First-principles data

C₁₀H₂₂N₂O₄Zn (C2/c) | r²SCAN+rVV10 | conduction-band density-of-states effective mass: 16 m0 | electron effective density of states (Nc) at 300 K: 1.5e+21 cm^-3 | ΔE to next CB: 0.00 eV | hole eff. mass: 17 m0 | hole DOS mass mdh: 17 m0 | effective valence band density of states (300 K): 1.8e+21 cm^-3